Computed values

* one NH3 molecule on free-standing graphene with a ten-atom hole (two fused rings) whose 8 rim atoms each carry one H, in its physisorption well: r2SCAN+rVV10 shortest distance from the molecule's H to the sheet's H 2.58 Å, longest N-H bond length in the molecule 1.017 Å, max. atomic displacement (sheet) 0.07 angstrom, net spin magnetisation 0.00 Bohr magnetons